Simulation summary

| crystal | symmetry | method | result |
|---|---|---|---|
| InScF6 | R-3 | r2SCAN | stiffness coefficient c11 38.5 GPa; stiffness coefficient c12 -21.2 GPa; stiffness coefficient c13 14.3 GPa; stiffness coefficient c33 64.8 GPa; stiffness coefficient c44 38.0 GPa; stiffness coefficient c14 -19.5 GPa |
| CdCeTlTe3 | Cmcm | r²SCAN+rVV10 | average net Bader charge per Tl atom 0.53 e; average net Bader charge per Ce atom 1.68 e; average net Bader charge per Cd atom 0.44 e; average net Bader charge per Te atom -0.89 e |